Calculated properties

Sb<sub>3</sub>Se<sub>4</sub> (R-3m), freestanding sheet, 1 layer thick
functional: optB86b-vdW
remark: doubtful: it includes the strain energy of another functional's geometry
heat of formation: -0.1 eV per atom

Ag<sub>3</sub>PTe<sub>4</sub> (Pmn2<sub>1</sub>)
functional: DFT (PBEsol)
heat of formation: 0.1 eV per atom